Calculated properties

At the GFN1-xTB (tight binding) level, ordered Ge0.5Si0.5C in #160 (at 1 GPa) (remark: doubtful: it relaxed to a cell whose proportions differ from the given one's by over 8%) shows a V/N of 17 Å^3/atom. According to rev-vdW-DF2, HfTi2NbN4 in P2/m has a V/N of 10 Å^3/atom.